Formula & Symmetry & System & Theory & Remark & m$_e$* [m₀] \\
\hline
MgHgZn$_2$Te$_4$ & P-4m2, No. 115 & -1.5% uniaxial strain along [100] & r²SCAN & - & 0.11 \\
MgZn$_7$O$_8$ & Pm, No. 6 & +1.6% uniaxial strain along [010] & LDA & - & 0.17 \\
Mg$_6$S$_5$Se & P3m1, No. 156 & -2% biaxial strain in the (10-10) plane & LDA & - & 0.23 \\
KScBr$_4$ & Cmmm, No. 65 & +4.5% shear strain between [001] and [100] & PBE & doubtful & 1.81 \\
BiTeI & - & ultrathin sheet & PW91 & - & 0.19 \\
Y2ZnP2Br2 & R3m & - & TPSS & doubtful: the gap is so narrow that the bands may be inverted & 0.21 \\
MgPb3O4 & I4mm & +2.25% biaxial strain in the (001) plane & PBE & - & 0.46 \\
GaAl3N4 & Cc & - & TPSS & doubtful & 0.37 \\